First-principles data

| Compound | Method | Initial-state Bi-N bond length for the ligand that is lost [Å] | Σ(Wiberg-Mayer bond orders) to the leaving ligand | Relaxed force constant of the cleaved bond, before cleavage [N/m] | Total Bader charge of the departing ligand in the reactant complex [e] | Electronic dissociation energy to unrelaxed fragments [kJ mol⁻¹] |
|---|---|---|---|---|---|---|
| gas-phase reaction BiMe2(NiPr2) → BiMe2 + NiPr2 | PBE0-D3(BJ) | 2.138 | 0.84 | 211 | -0.49 | 202 |
| gas-phase reaction BiH2(NH2) → BiH2 + NH2 | PBE0-D3(BJ) | 2.148 | 0.91 | 210 | -0.46 | 236 |
| gas-phase reaction BiH2(NEt2) → BiH2 + NEt2 | PBE0-D3(BJ) | 2.140 | 0.87 | 212 | -0.45 | 188 |